film of tetragonal InGaP2(112) [zincblende (110)] on tetragonal AlInAs2(112) [zincblende (110)], coincidence cell 2 by HSE (remark: not checked against measurements) -> valence band offset ΔE_v (positive if lower in AlInAs2) -0.25 eV, conduction band offset ΔE_c (positive if lower in AlInAs2) 0.13 eV
RhGa–GaN(0001) interface by r²SCAN -> interfacial energy 1.91 J m⁻²